Task: estimate the r²SCAN+U result for tetragonal sodium strontium uranium fluoride NaSr2UF8 in I4/mmm.
Answer: per-atom electron population of the occupied U(6d) states 0.9, occupied U 6d band center relative to the valence band maximum -7.45 eV, per-atom electron population of the occupied U(5f) states 3.2, occupied U 5f band center relative to the valence band maximum -0.01 eV, per-atom electron population of the occupied F(2p) states 5.7 and occupied F 2p band center relative to the valence band maximum -6.70 eV

Q: What does r²SCAN+rVV10 give for orthorhombic technetium fluoride TcF6 in Pnma?
A: The per-atom electron population of the occupied Tc(4d) states is 4.0, the occupied Tc 4d band center relative to the valence band maximum is -6.28 eV, the per-atom electron population of the occupied F(2p) states is 5.4 and the occupied F 2p band center relative to the valence band maximum is -4.29 eV.

Task: estimate the r²SCAN result for hexagonal uranium iridium boride UIr3B2 in P6/mmm.
Answer: per-atom electron population of the occupied U(6d) states 2.7, barycentre of the filled part of the U 6d band referenced to the Fermi energy -3.82 eV, per-atom electron population of the occupied U(5f) states 2.9, barycentre of the filled part of the U 5f band referenced to the Fermi energy -1.35 eV, per-atom electron population of the occupied Ir(5d) states 7.7 and barycentre of the filled part of the Ir 5d band referenced to the Fermi energy -4.01 eV

Q: What does r²SCAN give for rhombohedral thallium scandium indium fluoride TlScIn2F6 in R-3?
A: The per-atom electron population of the occupied In(5s) states is 1.7, the occupied In 5s band center relative to the valence band maximum is -1.57 eV, the per-atom electron population of the occupied In(5p) states is 0.5, the occupied In 5p band center relative to the valence band maximum is -3.74 eV, the per-atom electron population of the occupied F(2p) states is 5.6 and the occupied F 2p band center relative to the valence band maximum is -4.26 eV.